DFT results

We ran r2SCAN+rVV10 on the point defect V(Ge)⁰ in Ga2Ge2AsTe (R3m, No. 160) and found that its net magnetic moment of the vacancy supercell relative to the pristine supercell is 0.00 μB. We ran r2SCAN on the point defect V(Ni)⁰ in CuNi3La2Sb4 (P-4m2, No. 115) and found that its net magnetic moment of the vacancy supercell relative to the pristine supercell is 0.00 μB. We ran r2SCAN on the point defect V(O)⁰ in YLaGe2O7 (Imma, No. 74) and found that its net magnetic moment of the vacancy supercell relative to the pristine supercell is 0.00 μB. When the point defect V(Ca)⁰ in Rh3Ni2Ca (P6/mmm, No. 191) is calculated with r2SCAN, the net magnetic moment of the vacancy supercell relative to the pristine supercell is 1.4 μB. When a neutral Mg vacancy in Mg3Ni5Pt (R-3m) is calculated with r2SCAN, the net magnetic moment of the vacancy supercell relative to the pristine supercell is 0.72 μB. When a neutral O vacancy in InNbO4 (P2/c) is calculated with r2SCAN, the net magnetic moment of the vacancy supercell relative to the pristine supercell is 0.00 μB. When the point defect V(Ni)⁰ in FeNi8Ca9O18 (C2/m, No. 12) is calculated with r2SCAN+U, the net magnetic moment of the vacancy supercell relative to the pristine supercell is 2 μB. When the point defect V(Mg)⁰ in BeMgSe2 (I-42d, No. 122) is calculated with r2SCAN+rVV10, the net magnetic moment of the vacancy supercell relative to the pristine supercell is 0.00 μB. When a neutral O vacancy in W(AsO3)(AsO4) (C2) is calculated with r2SCAN+U, the net magnetic moment of the vacancy supercell relative to the pristine supercell is 0.00 μB. When the point defect V(O)⁰ in Th2Zn6Lu2O6S7 (Amm2, No. 38) is calculated with r2SCAN, the net magnetic moment of the vacancy supercell relative to the pristine supercell is 0.00 μB. We ran r2SCAN+rVV10 on the point defect V(Cd)⁰ in Cd2HgRb2Te4 (Ibam, No. 72) and found that its net magnetic moment of the vacancy supercell relative to the pristine supercell is 0.00 μB. When a neutral O vacancy in CsAsO3 (Pbcm) is calculated with r2SCAN+rVV10, the net magnetic moment of the vacancy supercell relative to the pristine supercell is 0.00 μB. We ran r2SCAN on the point defect V(O)⁰ in TaHfBa2O6 (P63/mmc, No. 194) and found that its net magnetic moment of the vacancy supercell relative to the pristine supercell is 0.00 μB. When the point defect V(O)⁰ in CrLiSiO4 (Imma, No. 74) is calculated with r2SCAN+U, the net magnetic moment of the vacancy supercell relative to the pristine supercell is 0.00 μB. We ran r2SCAN on the point defect V(C)⁰ in Nb2TiC2 (R-3m, No. 166) and found that its net magnetic moment of the vacancy supercell relative to the pristine supercell is 0.00 μB. When the point defect V(Co)⁰ in RhCoMnSb (F-43m, No. 216) is calculated with r2SCAN, the net magnetic moment of the vacancy supercell relative to the pristine supercell is -2.99 μB.